Simulation summary

Si(B) in Al3As2BSb2 [Pmm2, orthorhombic] (1 in 4) was studied in LDA (remark: doubtful: it includes the strain energy of another functional's geometry), where its substitution energy E_sub equals -1.13 eV.

Within PET-OMat-S (machine-learned potential), Si(Al) (site 1 of 2) in AlBN2 [P3m1, trigonal] (under -2% of biaxial strain in the (0001) plane (on the ordered crystal's own axes), 1 in 8) is found to have a substitution energy E_sub of 0.49 eV.

Within WC, Sn(Ga) in stannite-type CuGaS4Zn2 (1 in 4) (remark: doubtful: it includes the strain energy of another functional's geometry) is found to have a substitution energy E_sub of 1.82 eV.

Within PBEsol, Br(S) in MoS2Se2Ti [P-6m2, hexagonal] (1 in 8) (remark: doubtful: it includes the strain energy of another functional's geometry) is found to have a substitution energy E_sub of -0.48 eV.

Ge(In) (site 1 of 5) in BIn5N4P2 [P3m1, trigonal] (1 in 15) was studied in PBEsol, where its substitution energy E_sub equals 0.51 eV.

Ga(Ge) (site 2 of 2) in Ge2O8SnW [Cmm2, orthorhombic] (1 in 4) was studied in PBEsol, where its substitution energy E_sub equals -1.29 eV.

As(In) in In [Im-3m, cubic] (1 in 32) was studied in SevenNet-l3i5 (machine-learned potential), where its substitution energy E_sub equals 0.03 eV.

Within PET-MAD-S 1.6 (machine-learned potential), Pb(In) (site 2 of 3) in ordered In0.5Al0.5P0.5As0.5 [Pm, monoclinic] (1 in 6) is found to have a substitution energy E_sub of 1.33 eV.

Ge(As) in AsRuSb [Pmn2_1, orthorhombic] (under -1% of biaxial strain in the (010) plane (on the ordered crystal's own axes), 1 in 8) was studied in PET-OMat-S (machine-learned potential), where its substitution energy E_sub equals 0.55 eV.

Sc(Hf) in D023 Al3Hf (1 in 10) was studied in PBE (remark: doubtful: it includes the strain energy of another functional's geometry), where its substitution energy E_sub equals -0.18 eV.

Nb(Hf) (site 1 of 2) in ordered Hf0.75Zr0.25O2 [Amm2, orthorhombic] (1 in 6) was studied in PBEsol (remark: doubtful: it includes the strain energy of another functional's geometry), where its substitution energy E_sub equals 3.61 eV.

Within SevenNet-l3i5 (machine-learned potential), Cl(O) (site 1 of 2) in GaIn2LuO6 [R3, rhombohedral] (1 in 24) is found to have a substitution energy E_sub of 2.75 eV.